At the r2SCAN+rVV10 level, Ti4OS8Cl6 (C2/c) shows a splitting of the top two valence bands of 0.00 eV. At the r2SCAN meta-GGA level, monoclinic ErYO2Te (P21/m) shows a splitting of the top two valence bands of 0.27 eV. According to r2SCAN+rVV10, Cs2GeH4 (P21/m) has a splitting of the top two valence bands of 0.00 eV. At the r2SCAN meta-GGA level, Ca3PdP2 (Pnma) shows a splitting of the top two valence bands of 0.00 eV. At the r2SCAN meta-GGA level, monoclinic SrCuScSe3 (P21/m) shows a splitting of the top two valence bands of 0.24 eV. At the r2SCAN meta-GGA level, hexagonal Ba(BF4)(PF6) (P-62m) shows a splitting of the top two valence bands of 0.00 eV. According to r2SCAN+rVV10, monoclinic Na2SnSe3 (P21/c) has a splitting of the top two valence bands of 0.01 eV. At the r2SCAN meta-GGA level, monoclinic Al2GeO4(OH)2 (C2/c) shows a splitting of the top two valence bands of 0.00 eV. According to r2SCAN meta-GGA, Ta2CoIrGe2 (Pm) has a splitting of the top two valence bands of 0.00 eV. At the r2SCAN+rVV10 level, tetragonal Ba3GeO (I4/mcm) shows a splitting of the top two valence bands of 0.00 eV. According to r2SCAN+rVV10, monoclinic C4HClN2S2 (P21/c) has a splitting of the top two valence bands of 0.00 eV. At the r2SCAN+rVV10 level, orthorhombic Tl2SrThCl8 (Pmmm) shows a splitting of the top two valence bands of 0.10 eV.